{"compound": "InGaZnO4", "system": "O PKA, layered, Ga/Zn-ordered structure, axes b < a < c, bonded to 3 In and 1 Zn, 182-atom cell at 0 K, kicked along [-0.74 1 -0.52], 51° from pointing at a bonded neighbour, on a line that passes 0.7 Å from the Ga atom 3.8 Å ahead, one trajectory after a recoil of 17.2 eV", "method": "RPBE on r2SCAN geometries", "remark": "not checked against measurements; may depend on the k-points and the cell's size", "stored energy E_stored of the displacement damage after structural relaxation [eV]": 5.47}
{"compound": "HfO2", "system": "Hf PKA, baddeleyite, monoclinic angle β = 99°, a < b < c, 7 O nearest neighbours, 192-atom box at 0 K, PKA ~3° off the line of a bond, moving toward that neighbour, 3° off the direction to a bonded neighbour, 112° from c, path passing 0.2 Å from the O atom 2.0 Å in front", "method": "r2SCAN molecular dynamics", "remark": "not checked against measurements", "stored energy E_stored of the relaxed displacement damage from a primary knock-on atom of 51.4 eV [eV]": 13.37}
{"compound": "GaN", "space_group": "P63mc", "system": "Ga PKA, wurtzite, PKA coordinated by 4 N, 192-atom box at 0 K, initial velocity along [-0.7 1 -0.3 0.12], 50° from the closest bond, line of flight 0.8 Å from the Ga atom 3.1 Å in front, single 35.7 eV event", "method": "PBEsol on r2SCAN geometries", "remark": "not checked against measurements", "stored energy E_stored of the displacement damage after structural relaxation [eV]": 11.12}
{"compound": "GaSb", "space_group": "F-43m", "system": "Sb PKA, primary knock-on atom with 4 bonds to Ga, given 15.7 eV of kinetic energy along [0.17 -1 0.01], 48° from head-on with a bonded neighbor, aimed 1.8 Å wide of the Ga atom 4.8 Å ahead, one 144-atom simulation at 0 K", "method": "r²SCAN", "remark": "not checked against measurements", "stored energy E_stored of the displacement damage after structural relaxation [eV]": 1.42}
{"compound": "Si2N2O", "system": "Si PKA, sinoite-type lattice with c < b < a, bonded to 3 N, 1 O, 200-atom cell at 0 K, recoil direction about 3° from [001] and 12° from a bond to a neighbour, its line 0.2 Å off the Si atom 4.8 Å ahead, one trajectory, recoil energy 22.6 eV", "method": "HSE06 on r2SCAN geometries", "remark": "not checked against measurements", "stored energy E_stored of the displacement damage after structural relaxation [eV]": 8.81}
{"compound": "InP", "space_group": "F-43m", "system": "recoiling In atom, bonded to 4 P, 144-atom cell at 0 K, kicked about 3° off [-1-1-1], 68° from pointing at a bonded neighbour, on a line that passes 2.2 Å from the P atom 4.4 Å ahead, one trajectory after a recoil of 10.9 eV", "method": "r²SCAN", "remark": "not checked against measurements", "stored energy E_stored of the displacement damage after structural relaxation [eV]": 5.48}
{"compound": "AlAs", "space_group": "F-43m", "system": "As PKA, PKA coordinated by 4 Al, 144-atom supercell, 0 K, recoil direction [0.32 -0.48 1], 26° from the direction to a bonded neighbor, impact parameter 1.1 Å with the Al atom 2.2 Å ahead", "method": "r2SCAN molecular dynamics", "remark": "not checked against measurements", "stored energy E_stored of the relaxed displacement damage from a primary knock-on atom of 18.8 eV [eV]": 5.43, "stored energy E_stored of the relaxed displacement damage from a primary knock-on atom of 20.6 eV [eV]": 5.43}
{"compound": "MoS2", "system": "recoiling S atom, 2H polytype, bonded to 3 Mo, 150-atom cell at 0 K, at r2SCAN+rVV10's lattice, kicked along [-0.11 -0.89 1 -0.55], 104° from pointing at a bonded neighbour, on a line that passes 1.1 Å from the S atom 4.7 Å ahead, one trajectory after a recoil of 14.3 eV", "method": "HSE06 on r2SCAN geometries", "remark": "not checked against measurements", "stored energy E_stored of the displacement damage after structural relaxation [eV]": 6.65}